* cesium uranate (space group Pnma), (1 1 0) surface: r2SCAN+rVV10 (remark: perhaps lowered by a distortion) surface energy 0.40 J/m²
* BiCl$_4$Cu (space group I4$_1$/a): r2SCAN meta-GGA theoretical energy band gap 1.63 eV
* FeZn$_2$ (space group P4/mmm): r2SCAN meta-GGA (remark: the magnetic order is undecided) magnetic moment 0.69 μB per atom
* zinc sulfide (space group P6$_3$mc): HSE06 hybrid DFT theoretical minimum vertical gap between the valence and conduction bands 3.38 eV [expt.: ZnS (sphalerite, F-43m): band gap 3.6 eV (at Γ)]
* BaSr(O2)2 (space group C2/m): an estimate of Ce³⁺'s light (r2SCAN+U ΔSCF and a learned potential's force constants) estimated ΔE$_{Stokes}$(Ce³⁺) 0.37 eV, est. emission FWHM per band (Ce³⁺ doublet, 300 K) 245 meV
* HgPtS$_2$ (space group P2$_1$/c): r2SCAN meta-GGA magnetic moment 0.00 μB per atom
* AsB$_2$P (space group I$\bar{4}$2d), (1 0 0) surface: r2SCAN+rVV10 IP 5.28 eV
* Ir$_3$Ni (space group I4/mmm), (1 1 0) surface: r2SCAN meta-GGA surface energy 2.76 J/m²
* Pt$_{17}$Te$_{31}$ (space group P3m1): r2SCAN+rVV10 modulus of rigidity (G) 37 GPa, Young's modulus 95 GPa
* KMn5Ge3 (space group P4/mmm): r2SCAN meta-GGA ΔH$_f$ -0.13 eV atom⁻¹
* silver tantalate (space group C2/c), (1 0 0) surface, slab: large: the study of adsorption in HSE06+D4 (starting from r2SCAN's structures) HSE06-D4 adsorption energy of CO -0.96 eV
* polonium dioxide (space group Pbca): r2SCAN meta-GGA bulk modulus B 34 GPa
* In$_2$S$_4$Sn (space group Pnma), (1 0 1) surface: r2SCAN+rVV10 surface energy 0.45 J/m²
* RbCu2PaS4 (space group Ama2): r2SCAN meta-GGA ΔH$_f$ -1.03 eV atom⁻¹
* NiPt$_8$ (space group I4/mmm): r2SCAN meta-GGA ρ$_{calc}$ 20.03 g/cc, ΔE vs. competing phases 1 meV/atom, cohesion energy 5.61 eV atom⁻¹, D(E$_F$) 1.03 per eV per atom
* Ti2CO (space group I41/amd), (100) surface: the study of adsorption in HSE06+D4 (starting from r2SCAN's structures) H* adsorption energy ΔE$_{ads}$ (hybrid DFT, HSE06+D4) -0.19 eV
* LuMg$_4$Rh$_4$Sc (space group P4/mmm), (0 0 1) surface: r2SCAN meta-GGA surface energy 0.60 J/m²
* Cu$_3$Ga$_4$Ge$_2$Ni$_8$Sn$_2$ (space group Pm): r2SCAN meta-GGA average volume per atom 13.8 Å^3/atom
* N$_6$Sc$_2$Zr$_3$ (space group C2/m), (1 0 $\bar{1}$) surface: r2SCAN meta-GGA surface energy 1.24 J/m²
* K$_{27}$Li$_5$Si$_{32}$ (space group R3): the study of doping limits (r2SCAN, against HSE06's band edges) n-type pinning energy below the CBM 1.06 eV, VBM-referenced Fermi energy at the hole-doping limit 1.33 eV, lower of the two doping limits, each measured into the gap from its band edge 1.06 eV
* BiOSr$_3$ (space group Pm$\bar{3}$m): r2SCAN+rVV10 ΔH$_f$ -1.69 eV atom⁻¹
* Br$_2$P$_2$S$_3$SeZn$_8$ (space group P$\bar{4}$), start: r²SCAN: GW (G₀W₀@r2SCAN) theoretical energy band gap 3.06 eV
* As$_4$CuLi$_3$Sr$_4$ (space group P6$_3$/mmc): r2SCAN+rVV10 theoretical minimum vertical gap between the valence and conduction bands 0.76 eV
* B2 CoAl (space group Pm-3m), double counting: fixed, kelvin: 600, wavelength: 633: r2SCAN+DMFT at 600 K with a fixed double counting, paramagnetic, from the conductivity under 0.5 eV effective plasma frequency ω$_p$ from the DMFT optical spectral weight below 0.5 eV 4.04 eV